β-ZrF4(-111), top Zr atom (originally bonded to 6 F) carrying 3 I (the surface has 3 F fewer), 1.80 nm² cell
functional: r2SCAN+rVV10
Bader charge of the Zr atom: 2.47 e
total Bader charge of the ligands: -1.47 e
outward displacement of the Zr atom: 0.35 Å
length of the Zr atom's shortest bond to the surface: 2.06 Å
number of the Zr atom's remaining bonds to the surface: 3